Simulation summary

## wurtzite GaN (No. 186), gallium vacancy adjacent to substitutional boron on the gallium site, q = -3, point group C1
PBEsol at r2SCAN's lattice results
remark: the defect has a further local mode, which wasn't calculated; further local modes may be missing
defect bond length d_B-N (shortest): 1.520 Å